Within LC-ωPBE-D3(BJ)/SMD//B3LYP-D4 with no outer waters, the aqueous conversion of [WO2F2(OH)(H2O)]⁻ (distorted octahedral, singlet) to [WO2F2(OH)]⁻ (trigonal bipyramidal, singlet) (balanced with H2O(l)) (remark: not checked against measurements) is found to have a standard Gibbs energy change at 25 °C of 1.1 kJ/mol.
the aqueous conversion of [Ba(C2H4O7P2)(H2O)6]²⁻ (distorted capped square antiprismatic, singlet, ligand bound by 3 phosphoryl O, protonated at alcohol O) to [Ba(C2H5O7P2)(OH)(H2O)6]²⁻ (tricapped trigonal prismatic, singlet, ligand bound by 2 phosphoryl O, protonated at alcohol O and phosphoryl O) (balanced by liquid water; ligand, in any protonation state: 1-hydroxyethane-1,1-diphosphonate) was studied in PBE0-D3(BJ)/SMD//B3LYP-D4 with no outer waters (remark: not checked against measurements), where its standard Gibbs energy change at 25 °C equals 18.8 kJ/mol.
the aqueous conversion of [MoO2(C6H5O)(OH)(H2O)2] (distorted octahedral, singlet, ligand bound by 1 phenolic O) to [MoO2(C6H5O)(OH)] (tetrahedral, singlet, ligand bound by 1 phenolic O) (balanced by liquid water; ligand, in any protonation state: phenolate) was studied in ωB97M-V/SMD//B3LYP-D4 with no outer waters (remark: not checked against measurements), where its standard Gibbs energy change at 25 °C equals -5.8 kJ/mol.
Within PBE0-D3(BJ)/SMD//B3LYP-D4 with no outer waters, the aqueous conversion of [In(C7H5O3)(OH)(H2O)4]⁺ (octahedral, singlet, ligand bound by 1 carboxyl O, protonated at phenolic O) to [In(C7H5O3)(OH)(H2O)3]⁺ (octahedral, singlet, ligand bound by 2 carboxyl O, protonated at phenolic O) (balanced by liquid water; ligand, in any protonation state: salicylate) (remark: not checked against measurements) is found to have a standard Gibbs energy change at 25 °C of 2.9 kJ/mol.
the aqueous conversion of [Ce(C2H5O7P2)(OH)(H2O)5]⁻ (square antiprismatic, doublet, ligand bound by 2 phosphoryl O, protonated at alcohol O and phosphoryl O) to [Ce(C2H5O7P2)(OH)(H2O)3]⁻ (octahedral, doublet, ligand bound by 2 phosphoryl O, protonated at alcohol O and phosphoryl O) (balanced by liquid water; ligand, in any protonation state: 1-hydroxyethane-1,1-diphosphonate) was studied in PBE0-D3(BJ)/SMD//B3LYP-D4 with no outer waters (remark: not checked against measurements), where its standard Gibbs energy change at 25 °C equals -16.8 kJ/mol.
the aqueous conversion of [Co(CHN4)(H2O)5]⁺ (octahedral, quartet, ligand bound by 1 ring N) to [Co(CHN4)(H2O)4]⁺ (trigonal bipyramidal, quartet, ligand bound by 1 ring N) (balanced by liquid water; ligand, in any protonation state: tetrazolate) was studied in LC-ωPBE-D3(BJ)/SMD//B3LYP-D4 with no outer waters (remark: not checked against measurements), where its standard Gibbs energy change at 25 °C equals 13.4 kJ/mol.
Within ωB97M-V/SMD//B3LYP-D4 with no outer waters, the aqueous conversion of [Co(C2H7NO)(OH)(H2O)3]⁺ (octahedral, quartet, ligand bound by 1 alcohol OH and 1 amine N, protonated at coordinated alcohol O) to [Co(C2H7NO)(OH)(H2O)2]⁺ (trigonal bipyramidal, quartet, ligand bound by 1 alcohol OH and 1 amine N, protonated at coordinated alcohol O) (balanced by liquid water; ligand, in any protonation state: ethanolamine) (remark: not checked against measurements) is found to have a standard Gibbs energy change at 25 °C of 1.8 kJ/mol.
Within ωB97M-V/SMD//B3LYP-D4 with no outer waters, the aqueous conversion of [Zr(H3SiO4)(OH)(H2O)6]²⁺ (dodecahedral, singlet, ligand bound by 1 O, protonated at O ×3) to [Zr(H3SiO4)(OH)(H2O)5]²⁺ (pentagonal bipyramidal, singlet, ligand bound by 1 O, protonated at O ×3) (balanced by liquid water; ligand, in any protonation state: silicate) (remark: not checked against measurements) is found to have a standard Gibbs energy change at 25 °C of -3.5 kJ/mol.
Within PBE0-D3(BJ)/SMD//B3LYP-D4 with no outer waters, the aqueous conversion of [Al(C2H5O7P2)(OH)(H2O)3]⁻ (octahedral, singlet, ligand bound by 2 phosphoryl O, protonated at alcohol O and phosphoryl O) to [Al(C2H5O7P2)(OH)(H2O)2]⁻ (trigonal bipyramidal, singlet, ligand bound by 2 phosphoryl O, protonated at alcohol O and phosphoryl O) (balanced by liquid water; ligand, in any protonation state: 1-hydroxyethane-1,1-diphosphonate) (remark: not checked against measurements) is found to have a standard Gibbs energy change at 25 °C of -0.3 kJ/mol.
the aqueous conversion of [Cu(C5H5N)(H2O)4]²⁺ (square pyramidal, doublet, ligand bound by 1 ring N) to [Cu(C5H5N)(H2O)5]²⁺ (octahedral, doublet, ligand bound by 1 ring N) (balanced by liquid water; ligand, in any protonation state: pyridine) was studied in r2SCAN-D4/SMD//B3LYP-D4 with no outer waters (remark: not checked against measurements), where its standard Gibbs energy change at 25 °C equals 0.7 kJ/mol.
Within r2SCAN-D4/SMD//B3LYP-D4 with no outer waters, the aqueous conversion of [MoF3(OH)2(H2O)]⁻ (distorted octahedral, triplet) to [MoF3(OH)2]⁻ (trigonal bipyramidal, triplet) (balanced with H2O(l)) (remark: not checked against measurements) is found to have a standard Gibbs energy change at 25 °C of 5.7 kJ/mol.
Within ωB97M-V/SMD//B3LYP-D4 with 12 explicit outer waters and a learned potential's vibrations, the aqueous conversion of [Ba(H2O)9]²⁺ (capped square antiprismatic, singlet) to [Ba(H2O)8]²⁺ (dodecahedral, singlet) (balanced with H2O(l)) (remark: not checked against measurements; unsure by about 10 kJ/mol) is found to have a standard Gibbs energy change at 25 °C of 4.0 kJ/mol.
the aqueous conversion of [NbO(OH)4(H2O)]⁻ (distorted octahedral, singlet) to [NbO(OH)4]⁻ (square pyramidal, singlet) (balanced with H2O(l)) was studied in LC-ωPBE-D3(BJ)/SMD//B3LYP-D4 with no outer waters (remark: not checked against measurements), where its standard Gibbs energy change at 25 °C equals -6.7 kJ/mol.
Within ωB97M-V/SMD//B3LYP-D4 with no outer waters, the aqueous conversion of [SbF(OH)2(H2O)] (seesaw, singlet) to [SbF(OH)2(H2O)2] (square pyramidal, singlet) (balanced with H2O(l)) (remark: not checked against measurements) is found to have a standard Gibbs energy change at 25 °C of 10.4 kJ/mol.
the aqueous conversion of [Cu(C5H5N)(H2O)2]⁺ (T-shaped, singlet, ligand bound by 1 ring N) to [Cu(C5H5N)(H2O)3]⁺ (tetrahedral, singlet, ligand bound by 1 ring N) (balanced by liquid water; ligand, in any protonation state: pyridine) was studied in ωB97M-V/SMD//B3LYP-D4 with 12 explicit outer waters and a learned potential's vibrations (remark: not checked against measurements; unsure by about 10 kJ/mol), where its standard Gibbs energy change at 25 °C equals 2.0 kJ/mol.
the aqueous conversion of [Zn(HO2)(OH)(H2O)3] (distorted trigonal bipyramidal, singlet, ligand bound by 1 O, protonated at O) to [Zn(H2O2)(OH)2(H2O)] (tetrahedral, singlet, ligand bound by 1 OH, protonated at O and coordinated O) (balanced by liquid water; ligand, in any protonation state: peroxide) was studied in PBE0-D3(BJ)/SMD//B3LYP-D4 with no outer waters (remark: not checked against measurements), where its standard Gibbs energy change at 25 °C equals -1.4 kJ/mol.
Within LC-ωPBE-D3(BJ)/SMD//B3LYP-D4 with no outer waters, the aqueous conversion of [TaO(C2H4NO2)2(OH)(H2O)] (distorted pentagonal bipyramidal, singlet, ligand bound by 2 amine N and 2 carboxyl O) to [TaO(C2H4NO2)2(OH)] (octahedral, singlet, ligand bound by 2 amine N and 2 carboxyl O) (balanced by liquid water; ligand, in any protonation state: glycinate) (remark: not checked against measurements) is found to have a standard Gibbs energy change at 25 °C of 9.2 kJ/mol.
the aqueous conversion of [Y(HO2)2(OH)(H2O)3] (distorted dodecahedral, singlet, ligand bound by 2 O and 2 OH, protonated at coordinated O ×2) to [Y(HO2)2(OH)(H2O)4] (dodecahedral, singlet, ligand bound by 2 O and 1 OH, protonated at O and coordinated O) (balanced by liquid water; ligand, in any protonation state: peroxide) was studied in PBE0-D3(BJ)/SMD//B3LYP-D4 with no outer waters (remark: not checked against measurements), where its standard Gibbs energy change at 25 °C equals 17.2 kJ/mol.
the aqueous conversion of [Fe(C6H5O2)(H2O)4]²⁺ (octahedral, sextet, ligand bound by 1 phenolic O and 1 phenolic OH, protonated at coordinated phenolic O) to [Fe(C6H5O2)(H2O)5]²⁺ (octahedral, sextet, ligand bound by 1 phenolic O, protonated at phenolic O) (balanced by liquid water; ligand, in any protonation state: catecholate) was studied in ωB97M-V/SMD//B3LYP-D4 with no outer waters (remark: not checked against measurements; a ligand is largely a radical, so the oxidation state is only formal), where its standard Gibbs energy change at 25 °C equals 11.5 kJ/mol.
the aqueous conversion of [Zn(H3SiO4)(OH)(H2O)4] (octahedral, singlet, ligand bound by 1 O, protonated at O ×3) to [Zn(H3SiO4)(OH)(H2O)2] (tetrahedral, singlet, ligand bound by 1 O, protonated at O ×3) (balanced by liquid water; ligand, in any protonation state: silicate) was studied in ωB97M-V/SMD//B3LYP-D4 with no outer waters (remark: not checked against measurements), where its standard Gibbs energy change at 25 °C equals -10.1 kJ/mol.
the aqueous conversion of [Sb(NO3)(OH)2(H2O)2] (distorted square pyramidal, singlet, ligand bound by 1 O) to [Sb(NO3)(OH)2(H2O)] (seesaw, singlet, ligand bound by 1 O) (balanced by liquid water; ligand, in any protonation state: nitrate) was studied in ωB97M-V/SMD//B3LYP-D4 with no outer waters (remark: not checked against measurements), where its standard Gibbs energy change at 25 °C equals -21.4 kJ/mol.
Within r2SCAN-D4/SMD//B3LYP-D4 with no outer waters, the aqueous conversion of [TiF(OH)(H2O)4]²⁺ (octahedral, singlet) to [TiF(OH)(H2O)5]²⁺ (pentagonal bipyramidal, singlet) (balanced with H2O(l)) (remark: not checked against measurements) is found to have a standard Gibbs energy change at 25 °C of 24.5 kJ/mol.
Within r2SCAN-D4/SMD//B3LYP-D4 with no outer waters, the aqueous conversion of [Ta(C2H3O2)(OH)4(H2O)] (octahedral, singlet, ligand bound by 1 carboxyl O) to [Ta(C2H3O2)(OH)4] (octahedral, singlet, ligand bound by 2 carboxyl O) (balanced by liquid water; ligand, in any protonation state: acetate) (remark: not checked against measurements) is found to have a standard Gibbs energy change at 25 °C of 10.9 kJ/mol.
the aqueous conversion of [Fe(C6H4N3)(H2O)5]⁺ (octahedral, quintet, ligand bound by 1 ring N) to [Fe(C6H5N3)(OH)(H2O)4]⁺ (octahedral, quintet, ligand bound by 1 ring N, protonated at ring N) (balanced by liquid water; ligand, in any protonation state: benzotriazole) was studied in PBE0-D3(BJ)/SMD//B3LYP-D4 with no outer waters (remark: not checked against measurements), where its standard Gibbs energy change at 25 °C equals 19.3 kJ/mol.